First-principles data

Compound & Symmetry & Theory & Result \\
\hline
Mn3(AsO4)(OH)4 & Pnma & r2SCAN+U & magnetization M 0.00 μ_B/atom \\
K3ReO5 & R-3 & r²SCAN & calculated smallest direct band-gap energy Eg,dir 0.35 eV \\
MnFeCo2 & Fm-3m & GGA-PBE & largest atomic magnetic moment 2.93 μ_B; Js 2.24 T; Fermi-level spin polarization magnitude 63 %; energy by which FM order is favored over the best competing order 167 meV per magnetic atom \\
Li3PS4 & P63mc & r²SCAN & K0 32 GPa \\
Gd4MgZn & P4/mmm & GGA-PBE & largest atomic magnetic moment 7.28 μ_B; Js 2.07 T; Fermi-level spin polarization magnitude 27 %; energy by which FM order is favored over the best competing order 9 meV per magnetic atom \\
Bi2SiTeO8 & P-1 & r²SCAN & magnetization M 0.00 μ_B/atom \\
Ba4Mo2O7 & C2/m & r2SCAN+U & calculated band gap 0.00 eV \\
TlAgI2 & I4/mcm & HSE & calculated band gap 2.17 eV \\